| compound | symmetry | system | functional | result |
|---|---|---|---|---|
| Co | P6$_{3}$/mmc, hexagonal | (0001) cleavage through a layer of substitutional Be on Co sites, beryllium sheet concentration 4.78/nm², equivalent to 1 in every 4 primitive planar cells, neutral supercell, split at an interlayer distance of 1.98 Å | GGA-PBEsol | cleavage stress σ at an opening of 2.2 Å (unrelaxed) 6.19 GPa |
| Si | Fd-3m | cleavage on the (110) plane, cut between atomic planes 1.92 Å apart | r²SCAN | cleavage stress σ at an opening of 0.15 Å (unrelaxed) 11.8 GPa; cleavage stress σ at an opening of 0.3 Å (unrelaxed) 19.1 GPa; cleavage stress σ at an opening of 0.45 Å (unrelaxed) 23.3 GPa; cleavage stress σ at an opening of 0.6 Å (unrelaxed) 25.2 GPa; cleavage stress σ at an opening of 0.72 Å (unrelaxed) 25.6 GPa; cleavage stress σ at an opening of 0.8 Å (unrelaxed) 25.5 GPa |